DFT results

According to HSE06, Ag2MgSiSe4 (I-42m) has a calculated widest gap near the Fermi level of 1.815 eV and a calculated gap between filled and empty levels of 1.815 eV.
According to PBEsol+DMFT, MnZnAsO (P4mm) has a largest lasting moment of a d shell in the paramagnet of 4.610 μB and a largest instantaneous moment of a d shell of 4.653 μB.
At the r2SCAN+SOC level, the (110) face of GaCuGe (F-43m) (t_film = 4.1 Å) (remark: doubtful) shows a density of states within about 0.2 eV of the Fermi level of 0.407 states/eV per atom.
At the r²SCAN level, a Pb-for-Sn substitution (4-fold site) in Sn2Mg2Sr (Cmme) (on 1 of 12 sublattice sites) (remark: doubtful: it includes the strain energy of another functional's geometry) shows a substitution energy of 0.10 eV.
According to PBEsol, the (100) face of CoMoNbTi (Imm2) (t_film = 11.1 Å) has a mean distance to the nearest neighbour of 2.517 Å, a distance between the film's outermost nuclei of 9.706 Å and a shortest distance between two atoms of 2.365 Å.
According to MS-B86bl, the (001) face of Al3Ir (Cmcm) (t_film = 8.4 Å) has a work function of 4.19 eV.
According to HSE06, Y4Ge2N (I4/mmm) has a calculated band gap of 0.00 eV.
At the r²SCAN level, a Si-for-As substitution (site 3 of 4) in AlIn2PAs2 (P3m1) (on 1 of 16 sublattice sites) (remark: doubtful: the moment doesn't fit the electron count, so bands are partly filled on this k-mesh) shows a net spin moment of the cell of 0.556 μB and a largest spin moment on one atom of 0.107 μB.
At the rVV10 level, a Lu-for-Hf substitution in Zr2HfS4Se2 (P3m1) (on 1 of 4 sublattice sites) (remark: doubtful) shows a substitution energy of 0.04 eV.
According to MS2, B2Si2Ge2AsP (P-4) (remark: doubtful: it includes the strain energy of another functional's geometry) has an energy of mixing from BSiGeAs and BSiGeP in the P-4 structure of 5.106 meV/atom.
According to PET-OMat-S (machine-learned potential), the (100) surface of Ga2Sn2Bi (P4/mbm) (12.8 Å film) has a surface energy of 0.35 J/m².
At the HSE06 level, Bi substituting for Sn in Ag2FeSnS4 (Fmm2) (1 in 4) shows a calculated widest gap near the Fermi level of 0.567 eV and a calculated gap between filled and empty levels of 0.000 eV.
At the PBEsol level, Hf3SiO8 (Immm) shows a bulk modulus of 233 GPa.
At the mTASK level, Ge substituting for Bi in K2AuBi (Cmcm) (1 in 8) shows a net spin moment of the cell of 1 μB and a largest spin moment on one atom of 0.305 μB.
According to PBEsol, a neutral Rh interstitial in Rb2KRhCl6 (P-3m1) (30-atom cell) has a net spin moment of the cell of 1 μB and a largest spin moment on one atom of 0.302 μB.
According to PBEsol, SnCuBaSb (Cmcm) has a formation energy of -0.55 eV per atom.